tetragonal Mg2TiHg (P4/mmm, No. 123) / SG4 / density of states within about 0.2 eV of the Fermi level 0.877 states/eV per atom / mean Fermi velocity 3.272 10⁵ m/s / shear modulus (Hill average) 35.78 GPa / Young's modulus (Hill average) 92.42 GPa / elastic constant C11 97.28 GPa / elastic constant C12 77.91 GPa
SbSe (Imm2), -4.5% biaxial strain in the (010) plane / rev-vdW-DF2 / density of states within about 0.2 eV of the Fermi level 0.122 states/eV per atom / energy relative to the unstrained cell 52.69 meV/atom / mean in-plane stress, positive in tension -7.034 GPa
SrNiPdGe (P-6m2), on the lattice of SrNiPdSi / BEEF-vdW / density of states within about 0.2 eV of the Fermi level 0.579 states/eV per atom
rock-salt ZnTe / HSE06 / density of states within about 0.2 eV of the Fermi level 0.376 states/eV per atom / mean Fermi velocity 6.521 10⁵ m/s
tetragonal Hf3Ge2 (P4/mbm, No. 127), +4.5% shear strain between [001] and [110] / HSE06 / density of states within about 0.2 eV of the Fermi level 0.483 states/eV per atom / energy relative to the unstrained cell 13.47 meV/atom / shear stress 5.077 GPa
tetragonal FeCo3Al2 (P4/mmm, No. 123), +0.5% uniaxial strain along [001] / WC / density of states within about 0.2 eV of the Fermi level 0.376 states/eV per atom / largest spin moment on one atom 2.775 μB / magnetocrystalline anisotropy (positive for an easy axis) 0.035 meV/atom / magnetocrystalline anisotropy per volume (positive for an easy axis) 0.496 MJ/m³ / orbital moment of the most magnetic element 0.065 μB / energy relative to the unstrained cell 0.148 meV/atom
monoclinic La4SnSbTe2 (P2/m, No. 10), on the lattice of La4SnAsTe2 / BEEF-vdW / density of states within about 0.2 eV of the Fermi level 0.380 states/eV per atom
hexagonal CaInSn (P6_3/mmc, No. 194), at 2 GPa / r2SCAN+SOC / density of states within about 0.2 eV of the Fermi level 0.312 states/eV per atom
orthorhombic La6SiPb2 (Amm2, No. 38) / GGA-PBEsol / density of states within about 0.2 eV of the Fermi level 0.927 states/eV per atom
tetragonal V2Ir3Zn (P4/mmm, No. 123), at 4.5 GPa / r²SCAN / density of states within about 0.2 eV of the Fermi level 0.842 states/eV per atom
Ag4Sn (C2/m), +3.6% biaxial strain in the (100) plane, other dimensions held / GGA-PBEsol / density of states within about 0.2 eV of the Fermi level 0.276 states/eV per atom / energy relative to the unstrained cell 28.34 meV/atom / mean in-plane stress, positive in tension 6.393 GPa
cubic BaNbO3, at 6 GPa / vdW-DF3-opt2 / density of states within about 0.2 eV of the Fermi level 0.244 states/eV per atom